Computed values

| Compound | Space group | Theory | Bulk modulus [GPa] |
|---|---|---|---|
| Zn2Ag5Ba | Immm | DFT-PBEsol | 67 |